Crystal & Symmetry & System & Theory & Remark & Valence band maximum below the vacuum level [eV] \\
\hline
Pt$_3$VS$_2$Se$_6$ & - & rhodium replacing platinum (site 3 of 3) in a sheet, dopant: Rh, 11.1% & DFT-HSE06 & - & 6.0 \\
TiGeO$_4$ (110) & C2/m & film thickness 10.5 Å & PBEsol+U & - & 7.3 \\
elpasolite CrNaRb$_2$F$_6$ (110) & - & film thickness 8.9 Å & DFT-PBEsol & - & 4.4 \\
ScSeS (001) & C2/m & film thickness 5.0 Å & WC & - & 5.2 \\
AuBa$_2$P & - & thin (110)-oriented layer, film thickness ~8 Å, plane indexed on the ordered lattice & DFT-r2SCAN & - & 3.0 \\
AgLa$_2$P$_2$O (110) & C2/m & film thickness 12.1 Å & DFT-HSE06 & - & 3.3 \\
Cu$_2$SiSSe$_2$ (100) & Cmc2$_1$ & film thickness 11.4 Å & DFT-PBEsol & - & 5.0 \\
InSn2Te3 & P-3m1 & (11-20) surface, 8.8 Å film & DFT-HSE06 & - & 4.6 \\
Pb$_2$HgSr$_4$ (0001) & R$\bar{3}$m & film thickness 9.2 Å & DFT-PBEsol & - & 2.6 \\
CdPb$_5$S$_6$ (100) & C2/m & film thickness 10.1 Å & EV93 & - & 5.0 \\
NiRb$_2$Cl$_5$ (100) & I4mm & film thickness 10.5 Å & DFT-HSE06 & - & 7.6 \\
barium yttrium niobate (110) & Fm$\bar{3}$m & film thickness 8.9 Å & DFT-r2SCAN & - & 5.5 \\
AcAt3 & P63/m & (0001) surface, 7.4 Å film & DFT-HSE06 & - & 6.1 \\
Sr2Zn2GeSn & P-6m2 & (11-20) surface, 8.9 Å film & DFT-HSE06 & doubtful: this k-mesh is coarse for a metal & 3.7 \\
ordered In$_{0.5}$GaAl$_{0.5}$O$_3$ (001) & C2/c & film thickness 10.4 Å & HISS & - & 8.3 \\
ordered Mg$_{0.5}$Cd$_{0.5}$S (100) & P$\bar{4}$m2 & film thickness 10.2 Å & HLE17 & - & 7.5 \\
AlCuSTe (010) & Cc & film thickness 11.9 Å & DFT-PBEsol & - & 5.3 \\
HfIn$_2$O$_5$ & - & thin (001)-oriented layer, film thickness ~11 Å, plane indexed on the ordered lattice & rev-vdW-DF2 & - & 6.4 \\
ZnRbP (11$\bar{2}$0) & P$\bar{6}$m2 & film thickness 6.1 Å & r²SCAN+D3(BJ) & - & 3.7 \\
AlInBaTe$_4$ (101) & P4/nbm & film thickness 8.1 Å & DFT-r2SCAN & - & 5.4 \\
ordered PbS$_{0.5}$Se$_{0.5}$ & - & two-dimensional crystal & DFT (LDA) & doubtful & 4.7 \\
LuH$_2$O$_2$Cl (010) & P2$_1$/m & film thickness 5.2 Å & DFT-HSE06 & - & 8.3 \\
ZnLiRbO$_2$ (100) & I$\bar{4}$m2 & film thickness 3.5 Å & DFT-r2SCAN & - & 4.1 \\
Al$_2$Mg$_2$S$_2$Se$_3$ & P$\bar{3}$m1 & two-dimensional crystal, 2-layer-thick film & optB88-vdW & - & 5.0 \\
Zn$_3$BeS$_4$ (100) & I$\bar{4}$2m & film thickness 7.8 Å & DFT-HSE06 & - & 7.0 \\
half-Heusler RhTiSb (110) & - & film thickness 4.3 Å & DFT-HSE06 & - & 4.6 \\
titanium(II) chloride & R3m & two-dimensional crystal, 1 layer thick & r²SCAN+D3(BJ) & - & 4.4 \\
PdRb$_2$Br$_4$Cl$_2$ (101) & I4/mmm & film thickness 11.8 Å & TASK & - & 6.5 \\
AuScBaS$_3$ (010) & P2$_1$/m & film thickness 5.9 Å & DFT-r2SCAN & - & 4.7 \\
ordered CdSe$_{0.6}$Te$_{0.4}$ (100) & I$\bar{4}$m2 & film thickness 8.8 Å & DFT-HSE06 & - & 5.9 \\
BiSF & - & O substituting for S in a sheet, 8.33% O & HSEsol & doubtful & 7.6 \\
Bi$_4$In$_2$Ba$_3$ (010) & C2/m & film thickness 7.4 Å & DFT-PBEsol & - & 3.5 \\